According to our DFT code (rVV10), the CAN-structured SiO2 molecular sieve under 3 bar at 355 K (unary Xe adsorption) has an isosteric heat qst of 38.7 kJ/mol, a barrier to molecular transport through the crystal of 0.101 RT and a log10 of the Henry's law constant in mmol/(g bar) of 1.88. According to RPBE, the LaNdPt2CdSnGe2 (001) surface (#71) has a RPBE adsorption energy of H of -0.21 eV, an adsorption energy of CH3 calculated with the RPBE functional of 0.76 eV and a RPBE adsorption energy of H relative to that of CH3 of -0.97 eV. At the DFT (r2SCAN) level, Rh6AuGe3As (P-6m2) shows a crystal density of 11.15 g/cc, a cohesive energy of 5.02 eV atom⁻¹ and a DOS at EF of 0.361 per eV per atom. According to DFT (r2SCAN), KBBr4 (#125) has a formation enthalpy of -1.01 eV atom⁻¹. At the r2SCAN+rVV10 level, BaPd (#63) shows a crystal density of 6.80 g/cc, a decomposition energy ΔEd (compound minus competing phases) of -5 meV per atom, a cohesive energy of 3.90 eV atom⁻¹ and a DOS at EF of 0.15 per eV per atom. At the r2SCAN+rVV10 level, delafossite CuTaN2 (#166) shows a formation enthalpy of -0.74 eV atom⁻¹. According to B3LYP-D3(BJ), GeMe3(NiPr2), 120 °C has a TS energy on the oxide surface of 0.05 eV and a surface reaction energy on oxide of -0.78 eV. At the r2SCAN+rVV10 level, K2AgVSe4 (#70) shows a net spin moment of 0.00 μB per atom. At the VASP (PBEsol with hybrid band edges) level, 4H-SiC, doped with 10^19.6 cm⁻³ Al and 10^19.8 cm⁻³ Ge, grown at 1750 °C with anion share 1 (remark: in holes, at the solubility limit) shows a doping limit in cm⁻³ (log10) of 17.39. According to r2SCAN+rVV10, InCrO4Cl (#12) has a formation enthalpy of -1.74 eV atom⁻¹. At the DFT (r2SCAN) level, the BaLa2PdO5 (111) surface (#127) (remark: may be polar) shows a surface formation energy of 1.31 J/m². According to DFT (r2SCAN), Cu5Zn3S6 (#8) has a net spin moment of 0.00 μB per atom. At the r2SCAN+rVV10 level, Ra3ScPo2S3 (#193) shows a cell volume per atom of 33.6 A^3/atom. According to our DFT code (PBEsol), the GaN(10−10) slab with 1 extra O and 3 extra H (model 401238) has an E − E_initial of -0.70 eV. According to VASP (PBE, rigid bands), H|Ge1Si1|Cl at +2.5% strain with 5×10¹² electrons per cm² has an electric-field-induced band gap shift of 2 meV. At the r2SCAN+rVV10 level, Ba3AuN (#221) shows a formation enthalpy of -0.53 eV atom⁻¹. At the r2SCAN+D4 level, NbO2Br (Pbcm) shows a cell volume per atom of 17.6 A^3/atom. At the DFT (PBE) level, the LiPt (210) surface (#221) shows a surface formation energy of 1.19 J/m². At the DFT (r2SCAN) level, L12 ScAl3 (#221) shows a cell volume per atom of 17.0 A^3/atom. According to drift-diffusion with the PBEsol/HSE06 barrier, TiN on 2.1 nm HfO2 and 0.5 nm SiO2, oxygen plane with 2 N, contact plane with 4 Hf, second plane with 2 vacant has a gate-source threshold voltage of -0.180 V and a channel sheet carrier density of 16.2 10¹²/cm². At the r2SCAN+rVV10 level, HfSiSe (#129) shows a crystal density of 8.74 g/cc, a decomposition energy ΔEd (compound minus competing phases) of -62 meV per atom, a cohesive energy of 5.86 eV atom⁻¹ and a DOS at EF of 0.09 per eV per atom. As measured, it has a density of 8.65 g/cm³ (tetragonal, X-ray density). According to r2SCAN+rVV10, a neutral missing cadmium atom (VCd) in Cs2CdS2 (#72) (Cd-rich growth conditions) has a formation enthalpy of 3.37 eV. According to VASP (PBEsol with hybrid band edges), CdTe grown at 700 °C (anion share 0.1) with Na at a doping level of 10^20.2 cm⁻³ (remark: an upper limit) has a log₁₀ of the valence-band hole concentration in cm⁻³ of 0.0000. According to DFT (r2SCAN), the Er3Pt2 (10-10) surface (#164) has a WF of 2.94 eV.